Simulation summary

We ran HSE on tetragonal MnFe2PdNi2 in P4mm, tetragonal and found that its magnetic moment per atom is 2.05 μ_B/atom. When triclinic Li2TlMnBr6 in P-1, triclinic is calculated with r²SCAN, the magnetic moment per atom is 0.40 μ_B/atom. We ran GGA-PBEsol on orthorhombic Ni7LiCu4 in Pmm2, orthorhombic and found that its magnetic moment per atom is 0.21 μ_B/atom. We ran HLE16 on a (110) slab of monoclinic LiFeSi2O6 in C2/c, monoclinic (slab thickness = 12.6 Å) (remark: not the ground state) and found that its magnetic moment per atom is 0.50 μ_B/atom. When a (110) film of EuIn4 (thickness: approx. 9 Å) is calculated with r²SCAN+SOC, the magnetic moment per atom is 1.44 μ_B/atom. When a sheet of monoclinic CaMnCl6 in C2, monoclinic (layer count 1) is calculated with r²SCAN+rVV10, the magnetic moment per atom is 0.38 μ_B/atom. We ran HSE on cubic MnRhCoZn in F-43m, cubic and found that its magnetic moment per atom is 1.47 μ_B/atom. When the (001) surface of NpS in Fm-3m (13.5 Å film) is calculated with GGA-PBEsol, the magnetic moment per atom is 1.98 μ_B/atom.